First-principles data

1. zincblende gallium arsenide in F-43m, no. 216, Gd<sub>Ga</sub> defect, neutral: r2SCAN + T-matrix and Boltzmann transport (remark: this method missed its lab check) threshold defect concentration (10% decrease in lattice thermal conductivity κ<sub>lat</sub>, 300 K) 2.7e+18 cm^-3, threshold defect concentration (50% decrease in lattice thermal conductivity κ<sub>lat</sub>, 300 K) 7.4e+19 cm^-3
2. the reaction NiH(tmeda)Cl* + H* → Ni(tmeda)Cl* + H2* on Al/Ni-terminated NiAl(110), tmeda: tetramethylethylenediamine: RPBE//rev-vdW-DF2 (remark: this method puts whole depositions too far uphill) surface reaction energy ΔE, each adsorbate in its own cell 0.60 eV
3. atomic I adsorbed on Si-terminated ZrSi2(021) (axes c < a < b): rev-vdW-DF2 nearest-neighbour I_ads–Si_surf distance 2.58 angstrom, nearest-neighbour I_ads–Zr_surf distance 3.03 angstrom
4. solid Sn(S2CNEt2)2(Me)2, molecular crystal, space group C2/c, 6 formula units per primitive cell: rev-vdW-DF2 d<sub>avg</sub>(Sn–S) 2.581 angstrom, d<sub>avg</sub>(Sn–C) 2.152 angstrom, minimum intermolecular S–H distance 2.72 angstrom, shortest intermolecular S···S distance 3.50 angstrom, minimum intermolecular C–H distance 2.75 angstrom, minimum intermolecular Sn–S distance 4.10 angstrom
5. silicon (Si) in Fd-3m, no. 227, lattice Si atom given an initial recoil energy, bonded to 4 Si, 144-atom cell at 0 K, kicked along [-0.46 -1 -0.53], 60° from pointing at a bonded neighbour, on a line that passes 0.8 Å from the Si atom 4.4 Å ahead: r2SCAN molecular dynamics (remark: not checked against measurements; may be too low, as the damage wasn't relaxed; from the kinematics of one head-on collision with a free atom) lowest Xe ion impact energy that can deliver the threshold recoil for any residual damage 21.5 eV, E<sub>min</sub> of electrons to transfer E<sub>d</sub> (any surviving defect) 141 keV
6. I⁻ production by DEA to gas-phase ReI<sub>3</sub> with ReI<sub>2</sub> as the neutral fragment: ωB97M-V//ωB97X-D3(BJ) (remark: not checked against measurements) thermodynamic threshold (T = 0 K) -0.92 eV
7. isolated neutral Ne–La diatomic system, lowest electronic state found, relative to the separate atoms: scalar-relativistic ωB97M-V (remark: not checked against measurements) interaction energy at a separation of 1.1 Å 57.61 eV, interaction energy at a separation of 1.2 Å 39.10 eV, interaction energy at a separation of 1.3 Å 27.15 eV, interaction energy at a separation of 1.4 Å 18.99 eV, interaction energy at a separation of 1.5 Å 13.23 eV, interaction energy at a separation of 1.6 Å 9.137 eV
8. substrate-free ultrathin film of anatase-type TiO<sub>2</sub> (parent space group I41/amd, (110) orientation, 6 cation layers), bare: r2SCAN+rVV10 (remark: not checked against measurements) mean metal–ligand bond distance ⟨d⟩ in metal layer 1 numbered from the surface and averaged over the two faces 1.810 angstrom, mean metal–ligand bond distance ⟨d⟩ in metal layer 2 numbered from the surface and averaged over the two faces 1.952 angstrom, mean metal–ligand bond distance ⟨d⟩ in metal layer 3 numbered from the surface and averaged over the two faces 1.933 angstrom
9. 4H-SiC(0001) that is otherwise covered with H, reaction B(CH3)3(g) → B(CH3)2* + CH3* (dissociative adsorption) at two neighbouring top atoms (bare Si and bare Si), 0.98 nm² cell: HSE06-D3(BJ)//r2SCAN+rVV10 (remark: r2SCAN+rVV10 missed its lab check on barriers; a spin crossing wasn't calculated) energy barrier measured from the adsorbed state 0.10 eV, ΔE‡_rev 1.96 eV, energetic span δE, max(E<sub>j</sub> − E<sub>i</sub>) with state j after state i 0.10 eV
10. random zinc-blende ZnSe0.75S0.25 alloy: DFT-r2SCAN lattice constant a 5.596 angstrom, mean d(Se-Zn) 2.448 angstrom, mean d(S-Zn) 2.354 angstrom
11. amorphous In-Ga-Zn-O (In:Ga:Zn = 3:1:2), Zn atom (bonded to 4 O at 1.90 to 2.02 Å), defect-free, quenched sample 2: LAK on r2SCAN geometries (remark: such values missed their lab check; a learned potential made the glass; the sign means little, as η is near 1) ⁶⁷Zn quadrupole coupling constant (C_Q) -14.9 MHz
12. amorphous InGaZnO4 of low density (5.53 g/cm³), Ga atom (bonded to 4 O; 2.96 Å from the defect) at an O vacancy (charge +2; the missing O was bonded to 2 In, 1 Ga and 1 Zn; nearest metals Zn at 2.2 Å, In at 2.5 Å, In at 2.6 Å, Ga at 3.0 Å and Ga at 3.3 Å): HSE06 on r2SCAN geometries (remark: such values missed their lab check; a learned potential made the glass; includes a lasting rearrangement of the glass; the sign means little, as η is near 1) quadrupole interaction constant C_Q of the ⁷¹Ga nucleus 13.1 MHz
13. vacuum-separated HfO<sub>2</sub> (001) slab containing 4 cation planes and constructed from the non-centrosymmetric orthorhombic structure (space group Pca2_1), polar axis c, bare, faces named by its polarization as cut: LDA on r2SCAN+rVV10 geometries (remark: not checked against measurements) parent bulk phase energy with the monoclinic (P21/c) bulk set to zero 48.6 meV per cation
14. Ge–H oxidation reaction between GeF<sub>3</sub>-H and CH3C(O)OOH in water, 3 further explicit waters, etchant at 1 mol/L, multistep oxidation: LC-ωPBE-D3(BJ)/SMD//B3LYP-D4 (remark: this method missed its lab check; the change with temperature is unreliable; ωB97M-V's barriers for Ge and SiGe are far above those from measured etch rates) common logarithm of the transition-state theory (TST) rate per bond per second in 1 molar etchant at 80 °C -8.0
15. the aqueous conversion of [In(C2H7O7P2)(H2O)4]²⁺ (octahedral, singlet, ligand bound by 2 phosphoryl O, protonated at alcohol O and phosphoryl O ×3) to [In(C2H7O7P2)(H2O)5]²⁺ (octahedral, singlet, ligand bound by 1 phosphoryl O, protonated at alcohol O and phosphoryl O ×3), balanced by liquid water; ligand, in any protonation state: 1-hydroxyethane-1,1-diphosphonate: LC-ωPBE-D3(BJ)/SMD//B3LYP-D4 with no outer waters (remark: not checked against measurements) Gibbs energy change under standard-state conditions at 25 °C 10.9 kJ/mol
16. dissociation of adsorbed CCHC to adsorbed CHC and C on the Rh(111) surface with atomic oxygen preadsorbed at a coverage of 13.9 nm⁻², 1.01 nm² cell: r2SCAN+rVV10//rev-vdW-DF2 (remark: the same calculation in rev-vdW-DF2 missed its lab check on clean surfaces' barriers; the saddle has no imaginary mode on a rigid slab; the surface itself rearranges; the layer rearranges into a higher form than its reference, and a lower one may exist; the barrier may be too low, as DFT didn't follow the whole path; the slab's lower magnetic state isn't used) ΔΔE_TS (covered − clean, each vs. gas phase) 4.80 eV
17. β-Si<sub>3</sub>N<sub>4</sub>(0001) with NH<sub>2</sub> and NH coverages of 6.0 and 6.0 nm⁻², band of the antisymmetric C-H stretch of CH3 bonded to Si (4 modes per cell) at the reacting site after the step N-H* + SiMe3Cl → N-SiMe2Cl* + CH4, 1.5 nm² cell: rev-vdW-DF2 (remark: the product may have lower forms) mean bond distance of the stretching bonds 1.102 angstrom
18. copper (Cu) in Fm-3m, no. 225, vacancy-mediated Li diffusion, on Cu's site, paired with a vacancy of Cu: optB86b-vdW on r2SCAN geometries (remark: not checked against measurements) E<sub>m</sub> (3D) 0.70 eV, highest saddle-point energy for solute jumps, relative to the most stable solute–vacancy pair 0.29 eV, solute–vacancy binding energy (positive = attractive) 0.03 eV
19. polar orthorhombic (Pca21) HfO2 with Ba on 3.12% of the cation sites and compensating vacancies on 1.56% of the O sites, (111) film at -1% biaxial strain, one quasi-random Hf31BaO63 cell, uniform polarization reversal with the polar and spacer layers swapping roles: DFT-r2SCAN (remark: the same calculation in r2SCAN+rVV10 missed its lab check; the saddle didn't fully converge; real films switch at far lower fields) intrinsic coercive field from the maximum slope of the switching path, forward 12.9 MV/cm, intrinsic coercive field from max. dE/dP along the path, backward switching 7.8 MV/cm
20. fluorite-type niobium dihydride: r2SCAN+rVV10//rev-vdW-DF2 (remark: not checked against measurements) E<sub>form</sub> -0.3 eV atom⁻¹
21. amorphous InGaO_x (In/Ga = 3/1), O atom (neighbours Ga at 1.88 Å (which has 4 O), Ga at 1.94 Å (5 O), In at 2.12 Å (5 O); 2.93 Å from the defect) at an O vacancy (charge 0; the missing O was bonded to 3 In and 1 Ga; nearest metals Ga at 1.6 Å, In at 1.9 Å, In at 2.4 Å, In at 2.5 Å and In at 3.7 Å), 1 eV broadening, energy scale calibrated to ZnO's measured peak: r2SCAN with half a core hole (remark: such values missed their lab check; a learned potential made the glass) O K-edge XANES peak energy (peak 5 of 5) 544.3 eV
22. bare Ir(111), surface Ir atom (bonded to 9 Ir, and to Zr of the adsorbate; 0.1 Å above the adsorbate-free surface's top heavy atom) beside reacted ZrCp(NMe2)3 (split into C9H17N2Zr (on Ir) and C2H6N (on Ir)), coverage 0.98 per nm²: r2SCAN ΔSCF on r2SCAN+rVV10 geometries (remark: its lab check passed, but had no case like this; other products may be lower) binding energy of the Ir 4f7/2 photoemission line (zero at the Fermi level, calibrated using one measured line) 60.36 eV, binding energy offset of the iridium 4f7/2 photoemission peak from the substrate's own peak -0.44 eV, Ir 4f7/2 BE shift from the substrate line (initial-state part only) -0.54 eV, Ir 4f7/2 XPS shift due to final-state effects, measured from the substrate's own peak 0.10 eV
23. a free-standing (110) film of 3 cation layers cut from polar orthorhombic (Pca21) ZrO2, polar axis c, bare: r2SCAN+rVV10 (remark: not checked against measurements; the film left that phase as it relaxed, and what it became depends on the search; the k-mesh can miss a band edge) ionisation energy (mean of both faces) 6.99 eV, E<sub>vac</sub> − E<sub>CBM</sub> averaged over both faces 3.15 eV, calculated VBM–CBM gap (counting any surface states) 3.8 eV
24. zinc-blende InAs in F-43m, F on As's site, neutral, F relaxed off the site, like an interstitial beside a vacancy: DFT-HSE06 interatomic distance from F to each of its 2 nearest In among the neighbours of F and of its original site 2.24 angstrom, F···In contact distance for the 3rd to 4th closest of the In atoms adjacent to F or to its site before relaxation 3.20 angstrom
25. zincblende indium phosphide in F-43m, no. 216, V<sub>P</sub> defect, net spin 0 μB at charge +1 and 1 μB at charge 0: DFT-r2SCAN (remark: one charge is never the lowest (negative U); one vibration describes it poorly; such barriers missed their lab check, and real ones can be far lower) classical electron trapping barrier from configuration-coordinate potential energy curves, defect charge +1 before capture 0.06 eV, Marcus barrier for electron capture in charge state +1 0.05 eV, ΔE<sub>b</sub> for hole capture, q = 0 (classical, from potential energy curves along the configuration coordinate) 0.40 eV, ΔE<sub>b</sub> for h⁺ capture (Marcus), initial charge state 0 0.10 eV
26. clean NiSi(010) surface (indexed in Pnma with b as the shortest axis), surface Si atom (bonded to 4 Ni and Si, and to Cr of the adsorbate; 0.2 Å above the adsorbate-free surface's top heavy atom) beside reacted Cr(CO)6 (split into C5CrO5 (on Ni and Si) and CO (on Ni)), coverage 0.89 per nm²: RPBE ΔSCF on r2SCAN+rVV10 geometries (remark: its lab check passed, but had no case like this; the thin slab distorts; the surface is metastable, as it has a lower form; other products may be lower) binding energy of the Si 2p3/2 photoemission line (zero at the Fermi level, calibrated using one measured line) 99.58 eV, binding energy offset of the silicon 2p3/2 photoemission peak from the substrate's own peak -0.10 eV
27. aluminum adatom on graphene: r2SCAN+rVV10 d<sub>min</sub>(adatom–C) at the lowest-energy adsorption site 2.53 angstrom, perpendicular height over the clean surface's highest atom, in the most favorable site 2.08 angstrom, Bader charge q in the most favorable site 0.84 e, absolute value of the Hirshfeld-projected spin moment on the adatom, most stable site 0.00 Bohr magnetons
28. V_N near the SiO<sub>2</sub>/Si<sub>3</sub>N<sub>4</sub> interface, 6.2 Å into the amorphous Si3N4 from interface 2, at a site bonded to 3 Si: TASK (remark: one site in one model; shallow levels aren't counted; a nearby site is lower; a lower state of another sort isn't counted; includes a wider rearrangement of the stack) equilibrium trap charge state with E<sub>F</sub> at E<sub>v</sub> of a-Si<sub>3</sub>N<sub>4</sub> 3 e, stable defect charge for the Fermi level at the bottom of the conduction band of amorphous Si<sub>3</sub>N<sub>4</sub> -4 e
29. intermediate in the gas-phase exchange of ligands between Al(CH<sub>3</sub>)<sub>2</sub>Cl and BH<sub>3</sub> to give AlH(CH<sub>3</sub>)Cl and BH<sub>2</sub>CH<sub>3</sub>, singlet, with both the old and the new bonds: ωB97M-V//ωB97X-D3(BJ) (remark: not checked against measurements) 298 K enthalpy referenced to the isolated reactants -118.8 kJ/mol
30. an isolated pair of neutral Ge and Au atoms, lowest electronic state found, relative to the separate atoms: scalar-relativistic CCSD(T) (remark: not checked against measurements) interaction energy at a separation of 0.9 Å 328.0 eV, interaction energy at a separation of 1 Å 206.1 eV, interaction energy at a separation of 1.1 Å 128.5 eV, interaction energy at a separation of 1.2 Å 79.93 eV, interaction energy at a separation of 1.3 Å 49.21 eV, interaction energy at a separation of 1.4 Å 29.85 eV
31. Ru(0001), with a quarter layer of O in hcp hollows (2×2), reaction ZnEt2 → ZnEt* + Et* (dissociative adsorption), 1.01 nm² cell: rev-vdW-DF2//r2SCAN+rVV10 (remark: not checked against measurements; crowded by its periodic images) reactant adsorption energy (negative if bound) -1.12 eV
32. initially bare AlN(10-10), after adsorbing 9.7 HF per nm², removal of one surface atom as NH3(g), 0.93 nm² cell: r2SCAN+rVV10 (remark: not checked against measurements; a rebuilt layer, which a real surface needn't reach; an upper bound) removal energy at the easiest site found, with any ligands taken from the surface 1.66 eV